DFT results

Within GGA-PBEsol, a triangular Cu island of 6 atoms on the (111) surface of Cu (Fm-3m, #225) (unreconstructed, one layer high on the crystal's own sites, 6×6 cell, bounded by B steps (triangular microfacets)) is found to have a lowering of its energy by relaxation of 0.18 eV, a mean bond length within the island of 2.451 Å and a mean height above the clean terrace of 1.93 Å.